Calculated properties

Formula & Method & Remark & DC dielectric constant \\
\hline
amorphous 79Al$_2$O$_3$·21Na$_2$O & r²SCAN & a learned potential made the glass & 8.159 \\
amorphous 52.5Al$_2$O$_3$·16.9B$_2$O$_3$·18.6SiO$_2$·11.9CaO & r²SCAN & a learned potential made the glass & 7.335 \\